Relaxed structures from a DFT study of an O vacancy holding one H in amorphous Ga-Sn oxide (Ga:Sn = 1:1)

They can include metastable forms and reference structures, such as a clean host or a free molecule. Learned potentials proposed many of the starting structures, and made any amorphous part.

A periodic cell (Ga28O98Sn28), relaxed in r2SCAN:
154
Lattice="12.3855 0 0 0 12.3855 0 0 0 12.3855" pbc="T T T"
O 9.128 8.937 0.142
O 9.621 12.025 0.104
O 5.899 1.21 0.312
O 1.316 1.906 0.281
O 8.758 2.178 0.377
Sn 12.263 0.497 0.51
O 3.824 3.438 0.518
O 12.022 4.295 0.462
O 6.845 11.082 0.536
O 11.25 6.753 0.563
O 7.573 6.54 0.757
Ga 8.642 10.651 0.805
O 1.509 11.369 0.877
Sn 10.448 3.15 1.082
Ga 5.117 12.069 1.077
Ga 0.434 5.775 1.247
O 2.938 8.947 1.2
Ga 4.139 7.624 1.407
Sn 7.109 2.247 1.464
Ga 10.195 8.011 1.484
Sn 2.53 2.423 1.839
O 3.609 5.895 1.786
O 3.796 0.826 1.893
O 11.627 11.578 1.914
O 11.835 8.815 2.118
Ga 0.556 10.274 2.076
O 11.199 1.646 2.172
O 1.482 4.142 2.16
Ga 7.221 7.258 2.374
O 5.602 8.176 2.522
O 4.644 10.947 2.47
O 8.598 8.449 2.639
O 9.112 10.881 2.587
O 8.333 1.161 2.838
O 9.344 3.78 2.774
O 0.912 6.494 2.867
O 1.551 0.937 3.035
Sn 10.181 0.114 3.071
O 10.512 6.749 3.102
O 6.448 3.039 3.157
O 3.551 3.365 3.401
Sn 2.55 5.306 3.409
Sn 3.103 11.942 3.443
O 1.734 10.287 3.513
Ga 12.033 7.665 3.59
Ga 5.345 9.685 3.601
O 7.614 6.096 3.748
Sn 9.524 5.353 4.036
O 3.356 7.079 4.245
Sn 8.191 2.574 4.284
Sn 8.755 9.661 4.26
O 10.743 9.352 4.51
O 6.803 10.399 4.484
O 4.529 0.506 4.587
Ga 0.677 0.853 4.66
Sn 4.905 2.601 4.654
O 11.471 12.258 4.706
O 4.039 9.961 4.848
Sn 2.402 8.9 5.015
O 8.912 11.732 4.986
O 9.881 1.875 5.144
O 0.549 8.038 5.114
O 0.568 2.535 5.346
O 8.233 4.286 5.335
O 5.252 4.601 5.31
O 10.927 4.796 5.28
O 6.755 1.665 5.373
Ga 6.827 5.576 5.4
O 2.066 12.226 5.378
O 2.407 4.969 5.499
O 8.426 8.261 5.669
O 5.822 7.179 5.848
Sn 7.072 12.036 5.846
Sn 4.011 6.21 6.041
O 3.465 2.308 6.073
Ga 10.134 0.177 6.241
Sn 11.722 9.634 6.168
Sn 11.135 3.063 6.268
Ga 1.887 3.415 6.428
Sn 3.594 0.32 6.585
O 1.263 9.904 6.57
O 2.823 7.736 6.711
O 5.5 12.191 7.024
O 10.317 10.799 7.057
Sn 7.155 8.12 7.179
O 8.396 0.466 7.306
O 11.402 1.16 7.265
O 7.261 10.358 7.331
O 7.467 5.909 7.354
O 0.144 3.8 7.455
Ga 1.147 7.657 7.502
O 11.667 8.1 7.457
O 3.545 10.74 7.549
O 9.49 3.217 7.639
O 6.499 3.058 8.048
Ga 8.944 4.929 7.989
O 4.446 5.613 7.97
Ga 5.364 10.52 8.016
O 2.688 3.51 8.144
Ga 8.04 2.075 8.188
O 10.467 5.89 8.194
O 1.283 6.002 8.334
O 5.522 8.643 8.395
O 2.971 0.738 8.472
O 8.656 8.533 8.548
Ga 1.983 10.438 8.451
Sn 9.026 10.626 8.643
Ga 12.104 5.053 8.707
O 0.256 11.146 8.682
Sn 6.078 4.799 8.935
Ga 2.838 5.091 8.988
O 1.441 8.718 8.994
Sn 11.95 0.572 9.149
Sn 10.478 7.737 9.102
O 10.067 12.342 9.381
Ga 2.569 2.314 9.527
O 8.056 4.584 9.624
O 5.418 11.379 9.647
O 0.742 1.99 9.812
O 10.574 9.629 9.799
O 6.488 6.566 10.002
Ga 3.847 12.258 10.045
O 8.255 1.793 10.103
O 3.191 6.441 10.17
O 12.02 6.949 10.22
O 2.377 11.189 10.246
O 11.592 4.359 10.31
Sn 4.902 7.746 10.277
O 7.994 11.169 10.297
O 4.791 4.212 10.419
Ga 12.17 10.328 10.401
O 9.455 6.825 10.63
O 3.895 1.601 10.673
O 2.107 4.017 10.718
Sn 1.514 7.622 10.708
O 3.337 8.816 10.796
Ga 9.064 0.271 10.916
O 12.112 12.025 11.078
Sn 8.275 3.472 11.224
O 6.386 8.899 11.165
Ga 6.322 10.763 11.16
Ga 0.375 3.178 11.354
Ga 10.867 5.727 11.45
Sn 7.843 7.549 11.511
O 0.766 9.299 11.58
Ga 4.995 2.705 11.666
O 11.227 2.019 11.873
O 4.407 11.31 11.938
Sn 3.421 5.233 12.075
Sn 2.667 10.235 12.075
O 9.547 4.575 12.225
O 4.737 6.833 12.169
O 6.597 3.598 12.303
O 1.649 6.313 12.276

A periodic cell (Ga28HO97Sn28, charge +1), relaxed in r2SCAN:
154
Lattice="12.3855 0 0 0 12.3855 0 0 0 12.3855" pbc="T T T"
O 1.636 6.515 0.018
O 9.639 12.04 0.115
O 5.857 1.153 0.205
Sn 3.196 5.163 0.223
O 9.114 8.925 0.174
O 1.298 1.881 0.295
O 8.687 2.223 0.403
Sn 12.204 0.489 0.543
O 3.97 3.317 0.51
O 6.86 11.05 0.533
O 12 4.278 0.612
O 11.156 6.758 0.578
O 7.493 6.518 0.798
Ga 8.672 10.656 0.827
O 1.458 11.357 0.946
Sn 10.385 3.165 1.121
Ga 5.189 12.034 1.119
Ga 0.317 5.878 1.237
O 2.966 8.957 1.303
Sn 6.968 2.27 1.377
Ga 4.199 7.671 1.431
Ga 10.167 8.027 1.543
O 1.86 4.326 1.73
Sn 2.575 2.359 1.796
O 3.843 0.804 1.915
O 3.813 5.953 2.04
O 11.563 11.572 1.951
O 11.155 1.654 2.195
O 11.854 8.755 2.154
Ga 0.486 10.281 2.156
Ga 7.221 7.265 2.417
O 4.673 10.941 2.513
O 5.631 8.215 2.562
O 9.084 10.886 2.611
O 8.602 8.45 2.677
O 8.258 1.168 2.793
O 9.305 3.8 2.803
O 1.525 0.956 2.968
O 0.797 6.304 2.965
Sn 10.115 0.148 3.104
O 6.356 3.035 3.108
O 10.486 6.732 3.136
Sn 3.076 11.918 3.403
O 3.403 3.329 3.458
Sn 2.532 5.311 3.461
O 1.734 10.251 3.519
Ga 12 7.633 3.66
Ga 5.344 9.693 3.67
O 7.589 6.102 3.787
Sn 9.491 5.35 4.082
Sn 8.138 2.573 4.232
O 3.279 7.11 4.314
Sn 8.755 9.675 4.296
O 6.798 10.412 4.543
O 4.492 0.504 4.586
Ga 0.658 0.872 4.607
O 10.74 9.316 4.551
Sn 4.853 2.584 4.668
O 11.459 12.274 4.689
O 4.037 9.961 4.912
O 8.898 11.742 4.989
O 9.847 1.871 5.099
O 0.553 8.037 5.143
Sn 2.382 8.93 5.082
O 2.05 12.208 5.248
O 0.577 2.563 5.29
O 8.177 4.258 5.338
O 5.196 4.606 5.31
O 10.886 4.813 5.345
O 6.719 1.671 5.351
Ga 6.791 5.567 5.416
O 2.384 4.961 5.543
O 8.374 8.253 5.666
O 5.785 7.163 5.902
Sn 7.048 12.057 5.88
Sn 3.968 6.229 6.043
O 3.47 2.3 6.148
Ga 10.146 0.158 6.224
Sn 11.138 3.031 6.228
Sn 11.76 9.592 6.2
Sn 3.534 0.245 6.519
Ga 1.88 3.396 6.483
O 1.285 9.984 6.564
O 2.811 7.709 6.795
O 10.331 10.773 7.03
O 5.467 12.232 7.073
O 11.412 1.147 7.231
Sn 7.146 8.146 7.205
O 8.412 0.457 7.299
O 7.48 5.906 7.346
O 7.253 10.379 7.369
O 0.154 3.714 7.465
O 11.718 8.062 7.493
O 9.53 3.208 7.62
Ga 1.179 7.539 7.648
O 3.571 10.752 7.603
H 4.74 5.535 7.794
Ga 8.976 4.922 7.939
O 6.541 3.032 8.036
O 2.269 0.628 8.054
Ga 5.371 10.537 8.073
Ga 8.091 2.066 8.172
O 2.721 3.542 8.238
O 10.493 5.863 8.232
O 1.256 5.899 8.483
O 8.691 8.525 8.52
O 5.546 8.64 8.453
Ga 1.976 10.511 8.469
Sn 9.081 10.612 8.628
Ga 12.087 4.958 8.721
O 0.215 11.089 8.723
Sn 6.142 4.791 8.891
O 1.454 8.756 9.01
Sn 12.036 0.57 9.097
Sn 10.502 7.726 9.117
Ga 2.5 2.002 9.21
O 10.136 12.331 9.352
Ga 2.804 4.862 9.476
O 8.094 4.573 9.582
O 3.229 6.593 9.813
O 10.559 9.613 9.829
O 5.467 11.324 9.756
O 0.756 2.039 9.866
O 8.335 1.77 10.077
O 4.656 4.193 10.147
O 6.465 6.511 10.05
O 12.008 6.993 10.302
Sn 4.869 7.684 10.342
O 8.084 11.141 10.298
O 2.395 11.233 10.274
O 3.908 1.551 10.375
O 11.616 4.357 10.379
Ga 12.137 10.335 10.44
Ga 3.96 12.114 10.434
O 9.431 6.814 10.615
Sn 1.555 7.625 10.687
Ga 9.159 0.265 10.892
O 3.341 8.816 10.896
O 2.056 4.207 11.068
O 12.127 12.051 11.089
Sn 8.317 3.448 11.175
O 6.368 8.824 11.249
Ga 6.489 10.671 11.152
Ga 4.928 2.761 11.426
Ga 10.835 5.751 11.433
Ga 0.362 3.176 11.454
Sn 7.849 7.498 11.556
O 0.751 9.296 11.591
O 11.191 2.036 11.918
O 6.539 3.555 12.077
O 4.31 11.282 12.074
O 9.528 4.586 12.212
O 4.545 6.713 12.191
Sn 2.578 10.184 12.163

A periodic cell (Ga28HO97Sn28, charge +1), relaxed in HSE06:
154
Lattice="12.3855 0 0 0 12.3855 0 0 0 12.3855" pbc="T T T"
O 1.628 6.506 0.006
O 9.591 12.04 0.106
Sn 3.183 5.162 0.231
O 9.103 8.92 0.191
O 5.868 1.137 0.261
O 1.302 1.881 0.303
O 8.689 2.245 0.415
Sn 12.218 0.496 0.534
O 3.963 3.325 0.509
O 6.843 11.016 0.518
O 12.002 4.27 0.627
O 11.143 6.751 0.588
O 7.482 6.537 0.81
Ga 8.654 10.653 0.835
O 1.448 11.343 0.923
Sn 10.39 3.163 1.116
Ga 5.177 12.017 1.122
Ga 0.309 5.875 1.224
O 2.979 8.958 1.286
Sn 6.984 2.261 1.388
Ga 4.2 7.667 1.436
Ga 10.164 8.031 1.557
O 1.867 4.314 1.734
Sn 2.581 2.359 1.794
O 3.808 0.786 1.896
O 11.567 11.581 1.928
O 3.791 5.955 2.036
O 11.153 1.649 2.176
O 11.85 8.762 2.163
Ga 0.486 10.288 2.151
Ga 7.226 7.277 2.437
O 4.665 10.957 2.537
O 5.628 8.216 2.572
O 9.087 10.898 2.613
O 8.601 8.466 2.689
O 8.291 1.177 2.8
O 9.321 3.794 2.799
O 1.527 0.976 2.976
O 0.791 6.28 2.954
Sn 10.127 0.151 3.08
O 6.372 3.015 3.107
O 10.475 6.738 3.151
O 3.416 3.33 3.449
Sn 3.061 11.938 3.398
Sn 2.526 5.301 3.451
O 1.744 10.268 3.508
Ga 12.007 7.613 3.642
Ga 5.341 9.703 3.678
O 7.605 6.112 3.802
Sn 9.49 5.333 4.07
Sn 8.14 2.559 4.242
O 3.257 7.101 4.3
Sn 8.749 9.696 4.301
O 6.796 10.437 4.538
O 4.457 0.527 4.574
Ga 0.656 0.884 4.608
O 10.719 9.335 4.57
Sn 4.849 2.587 4.669
O 11.443 12.312 4.666
O 4.035 9.918 4.921
O 8.896 11.741 5.001
O 9.84 1.892 5.129
O 0.546 8.053 5.114
Sn 2.369 8.934 5.079
O 2.047 12.215 5.247
O 6.707 1.65 5.325
O 0.571 2.561 5.315
O 8.17 4.248 5.314
O 5.197 4.604 5.308
O 10.865 4.807 5.345
Ga 6.797 5.559 5.423
O 2.4 4.952 5.525
O 8.334 8.287 5.66
O 5.78 7.14 5.92
Sn 7.065 12.057 5.895
Sn 3.968 6.232 6.003
O 3.477 2.304 6.149
Ga 10.147 0.171 6.218
Sn 11.132 3.043 6.239
Sn 11.751 9.571 6.202
Sn 3.537 0.248 6.507
Ga 1.883 3.4 6.482
O 1.268 9.968 6.556
O 2.796 7.681 6.768
O 10.353 10.783 7.035
O 5.461 12.208 7.041
O 11.403 1.157 7.246
Sn 7.148 8.144 7.208
O 8.414 0.484 7.288
O 7.496 5.915 7.345
O 7.271 10.394 7.382
O 0.148 3.739 7.456
O 11.73 8.053 7.496
O 9.534 3.233 7.631
O 3.572 10.747 7.591
Ga 1.19 7.538 7.66
H 4.765 5.524 7.802
O 6.562 3.048 8.041
Ga 8.975 4.937 7.969
O 2.322 0.618 8.063
Ga 5.37 10.535 8.068
Ga 8.105 2.082 8.175
O 2.699 3.54 8.247
O 10.494 5.87 8.261
O 5.569 8.642 8.446
O 1.255 5.909 8.511
O 8.719 8.525 8.489
Ga 1.988 10.515 8.469
Sn 9.091 10.598 8.613
Ga 12.092 4.963 8.727
O 0.237 11.109 8.736
Sn 6.138 4.793 8.887
O 1.472 8.756 9.008
Sn 12.016 0.567 9.103
Sn 10.512 7.731 9.122
Ga 2.499 1.996 9.211
O 10.13 12.318 9.345
Ga 2.813 4.857 9.485
O 8.081 4.574 9.598
O 3.231 6.59 9.818
O 10.574 9.615 9.811
O 5.458 11.313 9.757
O 0.751 2.019 9.861
O 8.356 1.778 10.08
O 4.661 4.186 10.136
O 6.455 6.502 10.056
O 12.006 7.015 10.314
O 8.08 11.127 10.268
O 2.408 11.22 10.276
O 3.906 1.55 10.387
O 11.643 4.377 10.393
Sn 4.868 7.665 10.354
Ga 12.147 10.339 10.438
Ga 3.962 12.114 10.439
O 9.425 6.837 10.621
Sn 1.562 7.624 10.681
Ga 9.143 0.243 10.874
O 3.348 8.802 10.898
O 2.068 4.202 11.076
Ga 6.497 10.652 11.134
O 12.103 12.05 11.094
Sn 8.31 3.442 11.18
O 6.378 8.806 11.229
Ga 4.914 2.776 11.424
Ga 10.828 5.763 11.43
Ga 0.365 3.177 11.459
Sn 7.85 7.497 11.572
O 0.767 9.294 11.573
O 11.205 2.039 11.926
O 6.54 3.516 12.074
O 4.297 11.283 12.076
O 9.539 4.572 12.191
O 4.531 6.701 12.196
Sn 2.582 10.176 12.155

A periodic cell (Ga28O98Sn28), relaxed in HSE06:
154
Lattice="12.3855 0 0 0 12.3855 0 0 0 12.3855" pbc="T T T"
O 9.589 12.029 0.094
O 9.122 8.935 0.164
O 1.319 1.905 0.287
O 5.892 1.21 0.354
O 8.761 2.196 0.388
Sn 12.274 0.503 0.496
O 3.814 3.447 0.51
O 12.028 4.283 0.481
O 6.838 11.07 0.523
O 11.243 6.743 0.582
O 7.556 6.563 0.769
Ga 8.632 10.655 0.814
O 1.501 11.353 0.854
Sn 10.454 3.15 1.078
Ga 5.104 12.059 1.076
Ga 0.442 5.767 1.235
O 2.964 8.952 1.178
Ga 4.15 7.622 1.403
Sn 7.122 2.242 1.468
Ga 10.198 8.019 1.503
Sn 2.535 2.422 1.836
O 3.6 5.901 1.775
O 3.762 0.81 1.871
O 11.632 11.589 1.89
O 11.84 8.822 2.129
Ga 0.559 10.285 2.077
O 11.199 1.644 2.152
O 1.503 4.131 2.166
Ga 7.229 7.275 2.395
O 5.604 8.183 2.53
O 4.642 10.967 2.493
O 9.114 10.901 2.592
O 8.601 8.469 2.654
O 8.364 1.173 2.839
O 9.363 3.779 2.767
O 0.915 6.465 2.858
Sn 10.195 0.122 3.043
O 1.554 0.952 3.045
O 10.502 6.758 3.123
O 6.463 3.017 3.152
O 3.573 3.359 3.388
Sn 2.566 5.297 3.399
Sn 3.089 11.959 3.434
O 1.754 10.299 3.501
Ga 12.049 7.639 3.567
Ga 5.342 9.696 3.61
O 7.631 6.109 3.761
Sn 9.523 5.337 4.024
O 3.348 7.054 4.25
Sn 8.187 2.561 4.29
Sn 8.749 9.686 4.268
O 10.722 9.383 4.53
O 6.801 10.422 4.484
O 4.49 0.523 4.577
Ga 0.672 0.863 4.66
Sn 4.901 2.598 4.655
O 11.451 12.3 4.678
O 4.039 9.914 4.86
Sn 2.394 8.893 5.018
O 8.903 11.732 5.005
O 0.543 8.057 5.082
O 9.866 1.894 5.173
O 6.74 1.644 5.346
O 8.223 4.276 5.308
O 5.255 4.59 5.304
O 10.902 4.792 5.285
O 0.558 2.531 5.369
Ga 6.829 5.567 5.401
O 2.058 12.233 5.38
O 2.423 4.949 5.483
O 8.386 8.295 5.664
O 5.817 7.152 5.87
Sn 7.084 12.036 5.866
Sn 4.01 6.194 6.035
O 3.475 2.308 6.082
Ga 10.132 0.185 6.237
Sn 11.712 9.609 6.173
Sn 11.123 3.072 6.275
Ga 1.887 3.412 6.423
Sn 3.587 0.32 6.577
O 1.247 9.885 6.567
O 2.801 7.706 6.69
O 5.484 12.165 6.99
O 10.336 10.805 7.062
Sn 7.155 8.113 7.181
O 8.391 0.492 7.301
O 11.389 1.167 7.275
O 7.274 10.373 7.346
O 0.127 3.818 7.447
O 7.48 5.916 7.354
Ga 1.151 7.65 7.517
O 11.674 8.085 7.459
O 9.488 3.242 7.649
O 3.539 10.746 7.553
Ga 8.937 4.944 8.019
O 4.437 5.585 7.962
Ga 5.362 10.518 8.011
O 6.513 3.075 8.068
O 2.657 3.506 8.147
Ga 8.052 2.091 8.195
O 10.463 5.897 8.229
O 1.275 6.004 8.366
O 5.539 8.644 8.389
O 2.99 0.74 8.466
O 8.679 8.532 8.519
Ga 1.986 10.433 8.454
Sn 9.034 10.613 8.63
Ga 12.099 5.049 8.711
O 0.271 11.154 8.697
Sn 6.066 4.799 8.948
Ga 2.834 5.081 8.995
O 1.455 8.713 8.993
Sn 11.945 0.565 9.143
Sn 10.484 7.742 9.11
O 10.07 12.327 9.37
Ga 2.564 2.306 9.525
O 8.041 4.586 9.644
O 5.417 11.372 9.644
O 0.736 1.974 9.812
O 10.583 9.629 9.787
O 6.474 6.563 9.995
Ga 3.852 12.26 10.034
O 8.28 1.8 10.107
O 3.193 6.44 10.167
O 12.014 6.979 10.24
O 2.393 11.183 10.244
O 11.618 4.384 10.33
Sn 4.905 7.739 10.282
O 7.994 11.16 10.27
O 4.793 4.216 10.428
Ga 12.172 10.331 10.404
O 9.447 6.849 10.639
O 3.905 1.601 10.664
O 2.115 4.01 10.717
Sn 1.521 7.62 10.7
O 3.345 8.807 10.788
Ga 9.06 0.251 10.893
Ga 6.327 10.752 11.149
O 12.095 12.027 11.077
Sn 8.277 3.467 11.229
O 6.398 8.886 11.152
Ga 0.377 3.178 11.357
Ga 10.862 5.744 11.453
Sn 7.846 7.556 11.532
O 0.785 9.297 11.559
Ga 4.988 2.704 11.675
O 11.239 2.023 11.879
O 4.409 11.299 11.936
Sn 3.421 5.234 12.067
Sn 2.674 10.23 12.064
O 9.559 4.565 12.207
O 4.729 6.826 12.162
O 6.603 3.569 12.296
O 1.652 6.307 12.26

A periodic cell (Ga28O98Sn28), relaxed in r2SCAN:
154
Lattice="12.3855 0 0 0 12.3855 0 0 0 12.3855" pbc="T T T"
Sn 2.954 5.032 0.005
O 9.825 12.048 0.073
O 5.821 1.147 0.175
O 9.096 9.025 0.18
O 1.193 1.828 0.293
O 8.632 2.178 0.343
O 3.884 3.274 0.436
O 6.9 11.084 0.449
Sn 12.115 0.405 0.486
O 11.078 6.716 0.551
O 11.967 4.159 0.651
Ga 8.739 10.745 0.797
O 1.406 11.256 0.878
O 8.085 6.66 1.007
Sn 10.315 3.123 1.076
Ga 5.166 11.986 1.065
Ga 0.185 5.814 1.221
O 3.006 8.857 1.187
Ga 4.411 7.756 1.315
Sn 6.947 2.243 1.376
Ga 10.003 7.932 1.509
O 3.807 6.006 1.608
O 1.843 4.287 1.682
Sn 2.54 2.314 1.75
O 3.814 0.757 1.871
O 11.596 11.582 2.021
O 11.127 1.646 2.142
O 11.802 8.731 2.093
Ga 0.457 10.234 2.133
Ga 7.278 7.322 2.515
O 4.692 10.917 2.501
O 9.053 10.985 2.592
O 5.666 8.196 2.679
O 8.599 8.556 2.747
O 8.249 1.195 2.769
O 9.269 3.793 2.76
O 0.806 6.278 2.893
O 1.549 0.965 2.997
Sn 10.134 0.184 3.125
O 6.344 3.042 3.09
O 10.456 6.738 3.104
Sn 2.623 5.344 3.294
O 3.456 3.362 3.365
Sn 3.083 11.908 3.409
O 1.757 10.228 3.466
Ga 12.003 7.609 3.564
Ga 5.372 9.717 3.712
O 7.607 6.097 3.816
Sn 9.492 5.332 4.041
Sn 8.138 2.584 4.217
O 3.368 7.045 4.179
Sn 8.766 9.781 4.311
O 10.742 9.409 4.537
O 4.451 0.528 4.574
Ga 0.672 0.913 4.63
Sn 4.852 2.597 4.637
O 6.794 10.51 4.56
O 11.479 12.318 4.687
O 4.019 9.942 4.907
Sn 2.38 8.869 4.981
O 8.91 11.824 4.98
O 9.878 1.933 5.071
O 0.526 8.032 5.055
O 6.714 1.681 5.315
O 0.604 2.612 5.304
O 8.209 4.251 5.328
O 5.24 4.579 5.298
O 10.924 4.856 5.268
O 2.026 12.202 5.272
O 2.416 4.96 5.44
Ga 6.819 5.564 5.442
O 8.318 8.33 5.618
O 5.783 7.149 5.873
Sn 7.054 12.117 5.907
Sn 3.988 6.165 6.04
O 3.474 2.336 6.129
Ga 10.181 0.232 6.199
Sn 11.177 3.123 6.227
Sn 11.773 9.608 6.18
Ga 1.9 3.467 6.463
O 1.321 9.907 6.522
Sn 3.468 0.323 6.56
O 2.757 7.655 6.646
O 10.372 10.844 7.002
O 11.491 1.216 7.141
O 5.437 12.327 7.059
Sn 7.118 8.196 7.164
O 8.463 0.518 7.288
O 7.514 5.944 7.314
O 0.175 3.976 7.406
O 7.255 10.49 7.366
O 11.733 8.084 7.491
O 9.596 3.269 7.604
Ga 1.179 7.559 7.572
O 3.563 10.883 7.633
O 6.637 3.105 7.903
Ga 8.997 4.961 7.955
O 4.42 5.647 7.991
O 2.091 0.755 8.076
Ga 5.389 10.639 8.05
Ga 8.16 2.132 8.155
O 2.639 3.544 8.22
O 10.506 5.909 8.25
O 5.466 8.723 8.307
O 8.728 8.638 8.375
Ga 2.008 10.408 8.444
Sn 9.13 10.736 8.613
O 1.421 6.057 8.744
O 0.244 10.969 8.655
Sn 6.133 4.818 8.804
Ga 12.166 5.072 8.817
Sn 12.238 0.516 8.91
O 1.596 8.665 8.962
Sn 10.406 7.772 9.107
O 10.308 0.049 9.272
Ga 2.414 2.123 9.327
Ga 3.121 4.929 9.307
O 8.08 4.613 9.565
O 5.499 11.419 9.738
O 0.633 2.066 9.833
O 10.533 9.66 9.82
O 6.424 6.506 9.949
O 8.437 1.862 10.033
O 4.772 4.006 10.077
O 11.909 7.01 10.244
O 2.404 11.158 10.22
O 8.223 11.454 10.238
Sn 5.032 7.844 10.297
O 3.832 1.507 10.389
O 11.572 4.41 10.407
Ga 12.141 10.313 10.415
Ga 3.937 12.083 10.423
O 3.402 6.263 10.631
O 9.296 6.912 10.635
Sn 1.528 7.481 10.609
O 6.779 9.038 10.63
O 3.37 8.742 10.79
Ga 9.483 0.491 10.874
O 2.01 3.996 10.885
Ga 6.693 10.825 11.021
O 12.23 12.021 11.022
Sn 8.23 3.488 11.161
Ga 4.925 2.688 11.429
Ga 0.267 3.132 11.411
Ga 10.689 5.814 11.376
O 0.773 9.198 11.484
Sn 7.716 7.607 11.695
O 11.067 1.956 11.824
O 6.5 3.579 12.15
Sn 2.558 10.105 12.097
O 4.254 11.244 12.056
O 9.494 4.558 12.184
O 1.425 6.388 12.321
O 5.598 7.523 12.289

A periodic cell (Ga28HO97Sn28, net moment 1 μB), relaxed in r2SCAN:
154
Lattice="12.3855 0 0 0 12.3855 0 0 0 12.3855" pbc="T T T"
O 9.13 8.94 0.13
O 9.662 12.024 0.102
O 5.903 1.215 0.32
O 1.301 1.915 0.272
O 8.774 2.188 0.375
O 12.031 4.303 0.427
Sn 12.248 0.503 0.506
O 3.807 3.417 0.541
O 6.859 11.111 0.522
O 11.268 6.751 0.569
O 7.546 6.549 0.758
Ga 8.653 10.657 0.788
O 1.507 11.386 0.874
Sn 10.453 3.173 1.08
Ga 5.125 12.07 1.076
Ga 0.469 5.775 1.207
O 2.937 8.971 1.19
Ga 4.145 7.658 1.4
Sn 7.129 2.253 1.465
Ga 10.197 8.014 1.473
Sn 2.509 2.42 1.842
O 3.66 5.912 1.789
O 3.781 0.82 1.874
O 11.627 11.588 1.919
O 1.497 4.177 2.114
O 11.835 8.821 2.095
Ga 0.55 10.28 2.061
O 11.203 1.656 2.152
Ga 7.224 7.266 2.379
O 5.604 8.192 2.521
O 4.651 10.95 2.463
O 8.607 8.455 2.623
O 9.099 10.904 2.57
O 8.342 1.173 2.837
O 9.361 3.794 2.78
O 0.946 6.529 2.815
O 1.541 0.944 3.027
Sn 10.182 0.125 3.068
O 10.521 6.749 3.107
O 6.447 3.041 3.151
O 3.529 3.368 3.401
Sn 2.555 5.323 3.392
Sn 3.099 11.942 3.424
O 1.725 10.296 3.497
Ga 12.049 7.662 3.557
Ga 5.34 9.692 3.611
O 7.621 6.115 3.76
Sn 9.527 5.363 4.054
Sn 8.757 9.684 4.232
Sn 8.185 2.581 4.287
O 3.336 7.108 4.252
O 10.747 9.41 4.461
O 6.801 10.413 4.477
O 4.512 0.533 4.571
Sn 4.901 2.62 4.649
Ga 0.676 0.86 4.655
O 11.47 12.273 4.701
O 4.019 9.997 4.835
Sn 2.377 8.931 5.01
O 8.913 11.749 4.974
O 9.878 1.88 5.142
O 0.526 8.049 5.099
O 0.57 2.546 5.329
O 8.228 4.286 5.332
O 5.257 4.589 5.317
O 10.929 4.809 5.311
O 6.757 1.662 5.375
O 2.344 4.985 5.449
Ga 6.817 5.598 5.407
O 2.061 12.225 5.361
O 8.468 8.31 5.657
O 5.821 7.225 5.825
Sn 7.079 12.04 5.845
Sn 3.966 6.248 6.046
O 3.448 2.319 6.082
Sn 11.691 9.644 6.138
Ga 10.137 0.183 6.234
Sn 11.143 3.055 6.254
Ga 1.903 3.44 6.405
Sn 3.598 0.315 6.549
O 1.229 9.925 6.556
O 2.771 7.79 6.724
O 5.494 12.187 7.004
O 10.314 10.817 7.053
Sn 7.185 8.132 7.15
O 8.408 0.454 7.318
O 11.407 1.17 7.254
O 7.543 5.989 7.256
O 7.252 10.365 7.323
O 11.626 8.124 7.446
O 0.17 3.753 7.472
Ga 1.095 7.695 7.495
O 3.538 10.745 7.533
O 9.492 3.231 7.645
H 4.814 5.525 7.902
Ga 8.898 4.941 7.953
Ga 5.359 10.516 7.996
O 2.816 3.639 8.139
Ga 8.06 2.06 8.212
O 6.483 2.979 8.162
O 10.412 5.921 8.183
O 1.127 6.02 8.312
O 2.987 0.751 8.436
O 5.519 8.633 8.374
Ga 1.974 10.454 8.427
Ga 11.972 5.023 8.642
O 8.654 8.566 8.553
Sn 9.027 10.657 8.638
O 0.262 11.175 8.672
Sn 6.03 4.748 9.024
O 1.401 8.75 8.99
Sn 11.969 0.599 9.138
Sn 10.47 7.765 9.119
Ga 2.457 5.055 9.177
Ga 2.621 2.309 9.444
O 10.09 12.366 9.379
O 8.033 4.602 9.614
O 5.423 11.378 9.628
O 0.787 2.021 9.775
O 10.575 9.662 9.801
O 3.233 6.486 9.955
O 6.51 6.59 10.048
Ga 3.862 12.264 10.041
O 8.301 1.809 10.119
O 2.39 11.202 10.225
O 11.578 4.371 10.289
O 12.013 7 10.26
Sn 4.921 7.786 10.253
O 8.009 11.211 10.295
Ga 12.176 10.351 10.388
O 3.913 1.622 10.635
O 4.762 4.24 10.562
O 9.456 6.837 10.634
O 2.067 4.043 10.738
Sn 1.531 7.665 10.699
O 3.329 8.82 10.794
Ga 9.109 0.295 10.924
Ga 6.343 10.793 11.145
O 12.143 12.053 11.063
Sn 8.287 3.491 11.222
O 6.381 8.936 11.169
Ga 0.35 3.164 11.338
Ga 10.873 5.752 11.441
Sn 7.828 7.553 11.508
O 0.773 9.332 11.58
Ga 4.994 2.677 11.711
O 11.215 2.026 11.847
O 4.408 11.337 11.923
Sn 3.497 5.23 12.112
O 4.707 6.876 12.136
Sn 2.667 10.263 12.066
O 9.551 4.598 12.225
O 1.714 6.316 12.225
O 6.611 3.597 12.312
